Computed values

monoclinic hafnium titanium palladium arsenide (HfTi2Pd4As4) (Pm); DFT (r2SCAN); electrons per atom (filled shells, As 4s): 1.6; band centre from the Fermi level (filled shells, As 4s): -12.08 eV; electrons per atom (filled shells, As 4p): 3.8; band centre from the Fermi level (filled shells, As 4p): -4.19 eV
monoclinic zinc bis(trifluoromethanesulfonyl)imide (P21/c); r2SCAN+rVV10; electrons per atom (filled shells, S 3p): 1.7; band centre from the valence band top (filled shells, S 3p): -6.64 eV; electrons per atom (filled shells, O 2p): 4.8; band centre from the valence band top (filled shells, O 2p): -2.93 eV; electrons per atom (filled shells, F 2p): 5.3; band centre from the valence band top (filled shells, F 2p): -5.03 eV